Calculated properties

PBEsol gives monoclinic W6C5 (space group C2/m) a formation energy of 0.1 eV/atom.